DFT results

* the gas-phase reaction Ni(CH2CHCH2)Cp → NiHCp + CH2CCH2: transition-state theory on r²SCAN-D4//PBE0-D3(BJ) with Lindemann falloff (remark: the same calculation in ωB97M-V missed its lab check on main-group rates; the saddle lies below the separated products; a bond opens before this saddle, over an unknown barrier; the products need a change of spin) log10(k_max / s⁻¹) at 300 °C in 100 Pa N2, with k_max an upper bound on the rate constant -6.1